At the LDA level, ReO3-type tungstic oxide (strained +6.75% in shear between [001] and [110]) shows a total energy per atom referenced to zero strain of 13.30 meV per atom and a σ_shear of 4.662 GPa.

According to r2SCAN+D3(BJ)-ATM, ZnN6 (space group P21/c) ((001) plane strained biaxially by -1%) has a total energy per atom referenced to zero strain of 0.397 meV per atom and a mean in-plane stress (negative in compression) of -0.464 GPa.